Calculated properties

| Compound | Case | Theory | avg. bond length (stretching bonds) [Å] | k_∥ (Cartesian, interatomic, along the bond) [eV/Å²] | H···O hydrogen bond distance [Å] |
|---|---|---|---|---|---|
| hydroxylated α-cristobalite SiO2(101) (single silanols, 4.9 OH/nm²) | band of the O-H stretch of weakly hydrogen-bonded OH bonded to Si (the lower in wavenumber of 2 such; 2 modes per cell) at the reacting site before the step O-H* + SiMe2(NMe2)2 → O-SiMe2(NMe2)* + HNMe2, supercell cross-section 1.6 nm² | r2SCAN+rVV10 | 0.968 | 47.1 | 2.30 |